DFT results

Formula, Symmetry, Case, Functional, VBM depth below vacuum [eV]
Ag3AlGa2Se6, "I-4, no. 82", "(103)-oriented surface, terminated by 3 Ag, with 3 Se, 3 Ag, 3 Se and 3 Ga beneath, from the bulk band edges", HSE06, 5.90
copper indium telluride, "I-42d, no. 122", "(001)-oriented surface, terminated by half a plane of Te, with CuIn beneath, from the bulk band edges", r2SCAN+rVV10, 4.44
Sr2ZnGe2O7, P-421m, "(110) surface, ending in GeO over 2 O, from the bulk band edges", HSE06, 7.60
La2MgO6V, "R-3, no. 148", "(0001)-oriented surface, LaO3-terminated, with V beneath, from the bulk band edges", HSE06, 4.70
wurtzite-stannite CdCu2S4Si, -, "(120)-oriented surface, CuS-terminated, with CdS and S beneath, from the bulk band edges", r²SCAN, 5.01
O1-nickel dioxide, -, "(0001)-oriented surface, O-terminated, with Ni beneath, from the bulk band edges", HSE06, 9.41
dicalcium cuprate, "Immm, no. 71", "(110)-oriented surface, O-terminated, with Ca2CuO2 beneath, from the bulk band edges", HSE06, 5.89
LT-zirconium molybdate, -, "(010)-oriented surface, terminated by half a plane of O, with O, Mo, 2 O, Zr, half a plane of O and O beneath, from the bulk band edges", HSE06, 11.15
orthorhombic lanthanum indate, -, "(001)-oriented surface, O-terminated, with 2 O and La beneath, from the bulk band edges", HSE06, 6.11
half-Heusler YPdBi, F-43m, "(100) surface, ending in half a plane of Pd over YBi, from the bulk band edges", HSE06, 3.57
AuBaLaSTe2, "Cmcm, no. 63", "(011)-oriented surface, Au-terminated, with Te beneath, from the bulk band edges", r2SCAN+rVV10, 5.23
Bi2Fe2Ga2O9, "Pbam, no. 55", "(100)-oriented surface, Bi-terminated, with GaO beneath, from the bulk band edges", HSE06, 5.40